Simulation summary

Crystal & Space group & Case & Functional & Distance between the film's outermost nuclei other than H [Å] & Shortest distance between two atoms other than H [Å] \\
\hline
diamond-cubic Ge & Fd-3m & (311) surface, 8.7 Å film, hydrogen-capped & DFT-PBE & 7.283 & 2.464 \\
diamond cubic Si & Fd-3m & (311) surface, 9.8 Å film, hydrogen-capped & DFT-PBEsol & 8.546 & 2.342 \\
SiGe & R-3m, rhombohedral & (10-10) slab, H-terminated 3.4 Å slab & DFT-PBE & 2.290 & 2.348 \\
2H-SiC & P63mc & (10-10) surface, 10.7 Å film, hydrogen-capped & DFT-PBE & 8.899 & 1.884 \\
tin germanide SnGe3 & R3m, rhombohedral & (11-20) slab, H-terminated 4.2 Å slab & DFT-PBE & 2.174 & 2.463 \\
tin germanide SnGe & R-3m, rhombohedral & (0001) slab, H-terminated 14.4 Å slab & DFT-PBE & 11.35 & 2.486 \\
cubic diamond (carbon) & - & (111) slab, H-terminated 6.2 Å slab & DFT-PBE & 4.596 & 1.537 \\
SnSi2Ge3 & Cm, monoclinic & (010) slab, H-terminated 6.1 Å slab & DFT-PBEsol & 4.145 & 2.343 \\
Sn2GeSi & P3m1 & (11-20) surface, 8.4 Å film, hydrogen-capped & DFT-r2SCAN & 6.811 & 2.419 \\
Si3Ge2Sn & Imm2, orthorhombic & (100) slab, H-terminated 8.0 Å slab & DFT-PBEsol & 6.148 & 2.381 \\
hexagonal diamond tin & - & (0001) slab, H-terminated 7.6 Å slab & DFT-PBEsol & 4.612 & 2.804 \\
SiSn & P3m1 & (11-20) surface, 6.4 Å film, hydrogen-capped & DFT-PBE & 4.729 & 2.391 \\
Ge3Si & R3m & (11-20) surface, 9.8 Å film, hydrogen-capped & DFT (LDA) & 7.889 & 2.372 \\
tin silicide SnSi3 & Pmn2_1, orthorhombic & (100) slab, H-terminated 8.1 Å slab & DFT-r2SCAN & 6.227 & 2.340 \\
SnSiGe & Cm, monoclinic & (010) slab, H-terminated 6.3 Å slab & DFT-PBE & 4.219 & 2.409 \\